First-principles data

When tetragonal LiBO$_{2}$ (space group I$\bar{4}$2d) is calculated with strained cells' levels (r²SCAN, without spin-orbit coupling), the conduction-band deformation potential is 3.3 eV.
We ran r²SCAN+rVV10 on triclinic TeSe$_{3}$O (space group P1) and found that its phononic thermal conductivity κ$_{ph}$ parallel to the crystallographic a axis at 300 K from the BTE at the r2SCAN level is 0.63 W/(m·K), its component of the lattice thermal conductivity tensor along b at 300 K (DFT-r2SCAN, BTE) is 0.70 W/(m·K), its κ$_{L}$,c(300 K) from DFT (r2SCAN) + phonon BTE is 0.55 W/(m·K), its mean free path above which phonons carry half of the heat at 300 K (Boltzmann transport, r²SCAN) is 13.2 nm, its isotopically pure average lattice thermal conductivity at 300 K (r2SCAN, BTE) is 0.64 W/(m·K) and its proportion of heat-carrying phonon scattering due to four-phonon interactions in an r2SCAN BTE calculation at 300 K is 13.5 %.
We ran r²SCANh on monoclinic Cu$_{2}$InSe$_{3}$ (copper indium selenide) (space group Cc) and found that its formation enthalpy is -0.5 eV/atom.
When the (101) surface of Zr2CoGa8 (space group P4/mmm) (no spin) is calculated with r²SCAN, the surface energy per unit area is 1.2 J m-2.
When tetragonal TaSiAs (space group P4/nmm) is calculated with r²SCAN with the coupling to phonons, the γ (r2SCAN) is 2.08 mJ/(mol K²).
We ran r²SCAN on orthorhombic AcHf$_{2}$N$_{3}$ (actinium hafnium nitride) (space group Immm) and found that its hyperbolic bandwidth is 0.00 eV, its chroma C* is 10, its lightness in CIE L*a*b* colour space is 66, its CIE a* is -3, its CIELAB b* is 10 and its minimum ħω_p over polarizations is 2.54 eV.
When Y2Pd3Sn5 (space group Cmc21) is calculated with r²SCAN, the bulk modulus K is 91 GPa.
When Heusler TiFe$_{2}$Si is calculated with r²SCAN, the bulk modulus K is 251 GPa.